First-principles data

Calculations on WCl5 adsorbed on a full inhibitor layer of (dimethylamino)trimethylsilane (bound by SiMe3(NMe2) + H* → SiC3H9* + C2H7N; 2.8 per nm²), less one molecule per cell, on a-SiO$_2$ with a surface OH coverage of 4.1 per nm² (at a gas pressure of 10 Pa, in a 1.45 nm² simulation cell) with transition-state theory on r²SCAN+rVV10 (remark: not checked against measurements; one patch of a glass that a learned potential made; the slab has a lower form; with estimated vibrations) yield a log10 of the equilibrium fractional coverage by the intact molecule, ignoring reactions (400 °C) of -7.3.

Calculations on dichlorobis(cyclopentadienyl)hafnium adsorbed on a full inhibitor layer of butanethiol (bound by BuSH → C4H9* + S* + ½ H2; 2.7 per nm²) on clean (110) facet of W (at a gas pressure of 10 Pa, in a 1.48 nm² simulation cell) with transition-state theory on rev-vdW-DF2//r²SCAN+rVV10 (remark: not checked against measurements; with estimated vibrations) yield a log10 of the equilibrium fractional coverage by the intact molecule, ignoring reactions (250 °C) of -7.1.

With transition-state theory on HSE06-D3(BJ)//r²SCAN+rVV10, we obtain for MoCl5 adsorbed on amorphous Si$_3$N$_4$ slab terminated by F (4.3 per nm²) and NH (4.3 per nm²) (at a gas pressure of 10 Pa, in a 1.16 nm² simulation cell) (remark: not checked against measurements; one patch of a glass that a learned potential made; the slab has a lower form) a log10 of the equilibrium fractional coverage by the intact molecule, ignoring reactions (250 °C) of -3.4.